Computed values

## Ga2 S1 Se2 (space group Cm, #8), neutral S monovacancy, 30-atom cell, chemical potentials of the pure elements
PBEsol results
E_f: 2.78 eV

## Ca2Pd6Sn (space group P-3), neutral Pd vacancy, 27-atom cell, from the pure elements
SevenNet-l3i5 (machine-learned potential) results
E_f: 1.01 eV

## WCr2 intermetallic (space group Fd-3m, #227), neutral W monovacancy, chromium-rich, 24 atoms/cell
optPBE-vdW results
E_f: 3.52 eV

## Ga6P2AsSb3 (space group P1), neutral Ga interstitial, 24-atom cell, from the pure elements
HSE06 results
remark: doubtful: it includes the strain energy of another functional's geometry
E_f: 2.23 eV

## In3Ga4As7 (space group R3), neutral In interstitial, 28-atom cell, from the pure elements
PBEsol results
remark: doubtful
E_f: 2.46 eV

## MgCu5Ga2 (space group P4/mmm), neutral O interstitial, 32-atom cell, from the pure elements
r2SCAN results
E_f: -1.96 eV

## RhPt2Ga2 (space group P-3m1), neutral Ga-on-Pt antisite, 45-atom cell, from the pure elements
HSE06 results
remark: doubtful: it includes the strain energy of another functional's geometry
E_f: 1.62 eV

## ordered In0.625Ga0.375P0.375As0.625 (space group Pmm2, #25), neutral As monovacancy (site 4 of 4), 32-atom cell, chemical potentials of the pure elements
LDA results
remark: doubtful: it includes the strain energy of another functional's geometry
E_f: 2.78 eV

## Hf1 O6 Si1 Sn2 (space group R3, #146), neutral Sn interstitial, 40-atom cell, chemical potentials of the pure elements
LDA results
remark: doubtful: it includes the strain energy of another functional's geometry
E_f: 1.86 eV

## Ba1 O4 Si1 Sr1 (space group P2_1/m, #11), neutral O monovacancy (site 2 of 3), 56-atom cell, chemical potentials of the pure elements
r2SCAN results
E_f: 6.23 eV

## ordered PtS0.8SeTe0.2 (space group P3m1, #156), neutral S-on-Pt antisite defect (site 4 of 5), 45-atom cell, chemical potentials of the pure elements
r2SCAN+D3(BJ) results
E_f: 2.19 eV

## MgIr2Sn2 (space group Pmmn), neutral Mg vacancy, 30-atom cell, from the pure elements
r2SCAN results
E_f: 2.40 eV

## ordered Ge2.5Si2.5C (space group P3m1, #156), neutral Si-on-C antisite defect (4-fold site), 36-atom cell, chemical potentials of the pure elements
r2SCAN results
remark: doubtful
E_f: -2.12 eV

## Hg2Zn4S3Se3 (space group P1), neutral Hg vacancy (next to 4 S), 24-atom cell, from the pure elements
PBEsol results
E_f: 2.48 eV

## Mn2Cr3AlSe8 (space group R-3m), neutral Mn-on-Cr antisite, 28-atom cell, from the pure elements
HSE06 results
remark: doubtful: it includes the strain energy of another functional's geometry
E_f: 0.76 eV

## B1 Ga1 P2 (space group P3m1, #156), neutral B-on-Ga antisite defect (site 1 of 2), 32-atom cell, chemical potentials of the pure elements
TM results
remark: doubtful: it includes the strain energy of another functional's geometry
E_f: 0.08 eV

## nickel gallium germanide (Ni4Ga3Ge) (space group R3, #146), neutral Ge monovacancy, 32-atom cell, chemical potentials of the pure elements
HSE06 results
remark: doubtful: it includes the strain energy of another functional's geometry
E_f: 2.16 eV

## Ba3 Cu2 Fe2 O5 Se2 (space group I4/mmm, #139), neutral Se monovacancy, 28-atom cell, chemical potentials of the pure elements
AM05 results
remark: not the ground state; doubtful: it includes the strain energy of another functional's geometry
E_f: 2.86 eV

## Rh3Cu intermetallic (space group P-6m2, #187), neutral Rh monovacancy (next to 12 Rh), copper-rich, 36 atoms/cell
PBEsol results
E_f: 1.81 eV

## ordered In0.625Ga0.375Se0.625S0.375 (space group P3m1, #156), neutral Ga monovacancy (site 1 of 3), 48-atom cell, chemical potentials of the pure elements
r2SCAN results
remark: doubtful: it includes the strain energy of another functional's geometry
E_f: 2.44 eV

## yttrium molybdenum carbide (Y3MoC3) (space group Cmcm, #63), neutral Y monovacancy (site 1 of 2), 28-atom cell, chemical potentials of the pure elements
r2SCAN+SOC results
remark: doubtful: it includes the strain energy of another functional's geometry
E_f: 4.26 eV

## rubidium potassium palladium fluoride (Rb2KPdF6) (space group I4/m, #87), neutral Rb monovacancy, 30-atom cell, chemical potentials of the pure elements
PBEsol results
E_f: 3.42 eV

## potassium lithium zinc telluride (KLiZnTe2) (space group I-4m2, #119), neutral Li interstitial, 25-atom cell, chemical potentials of the pure elements
PBEsol results
E_f: 0.85 eV

## GeSi2 (space group Amm2), neutral Si vacancy (site 4 of 4), 36-atom cell, Ge-rich
vdW-DF-cx results
remark: doubtful: it includes the strain energy of another functional's geometry
E_f: 2.90 eV

## tantalum molybdenum ruthenium germanide (TaMo2RuGe8) (space group Pm, #6), neutral interstitial B atom, 24-atom cell, chemical potentials of the pure elements
PET-MAD-S 1.6 (machine-learned potential) results
E_f: 1.96 eV

## scandium palladium oxide (Sc3PdO) (space group Cmcm, #63), neutral Sc monovacancy (15-fold site), 30-atom cell, chemical potentials of the pure elements
MACE-MPA-0 (machine-learned potential) results
E_f: 1.97 eV

## ordered Hg0.8Zn0.2Se0.4Te0.6 (space group Imm2, #44), neutral Te monovacancy (site 1 of 3), 30-atom cell, chemical potentials of the pure elements
MS0 results
remark: doubtful: it includes the strain energy of another functional's geometry
E_f: 1.98 eV

## Ca3Mg4La intermetallic (space group P4/mmm, #123), neutral La-on-Ca antisite defect (site 1 of 2), 32-atom cell, chemical potentials of the pure elements
SevenNet-l3i5 (machine-learned potential) results
E_f: -0.06 eV

## hafnium platinum germanide (HfPtGe) (space group Pnma, #62), neutral Hf-on-Pt antisite defect, 24-atom cell, chemical potentials of the pure elements
HSE06 results
remark: doubtful: it includes the strain energy of another functional's geometry
E_f: 2.24 eV

## ordered Cd0.5Hg0.5S0.5Se0.5 (space group Cm, #8), neutral Se monovacancy (next to 3 Cd and 1 Hg), 32-atom cell, chemical potentials of the pure elements
SevenNet-l3i5+D3(BJ) (machine-learned potential) results
E_f: 1.92 eV

## Hg2SSe (space group I-42d), neutral Hg vacancy, 32-atom cell, from the pure elements
r2SCAN+D4 results
E_f: 2.28 eV

## ordered Mg0.4Hg0.2Zn0.4Te (space group Imm2, #44), neutral Zn-on-Mg antisite defect, 30-atom cell, chemical potentials of the pure elements
r2SCAN results
E_f: 1.03 eV